formula & case & functional & remark & net Mo growth per cycle (400 °C) [atoms/nm²] & net Si growth per cycle (400 °C) [atoms/nm²] \\
\hline
thermal ALD of MoSi2 on Mo/Si-terminated tetragonal MoSi2(110) from MoH2Cp2, then SiH3N(CH3)2 & doses: 10 Pa for 2 s then 100 Pa for 10 s, with 5 s purges & a mean-field microkinetic model on optB88-vdW//rev-vdW-DF2 (worse than guessing on published processes) & this model missed its lab check; the precursor already loosens a ligand as it lands; the model has no sink for the precursor's carbon, so any that stays limits growth; no growth of MoSi2, with solid C favoured; that may be false, as this functional puts deposition too far uphill & 0.00 & 0.00 \\